RbZnAs (P-6m2), on the lattice of KZnAs by DFT-HSE06 => theoretical E_gap 1.16 eV
Nb2CuS5O (P1, triclinic), +3% uniaxial strain along [010] by PBEsol+DMFT => theoretical E_gap 0.00 eV